* Zr-Sc-Fe compound ZrScFe7 in Cm: PBEsol cell volume per atom 12.9 Å^3/atom
* W-Ru-Pt compound WRu2Pt in Amm2, (001) biaxial strain, ε = -1%: PET-OMat-S (machine-learned potential) cell volume per atom 14.6 Å^3/atom
* ZrTiFe2Ir2Al2 in P-4m2: PET-OMat-S (machine-learned potential) cell volume per atom 14.2 Å^3/atom
* ZrHfSnSe6 in P3m1: r2SCAN+rVV10 cell volume per atom 25.8 Å^3/atom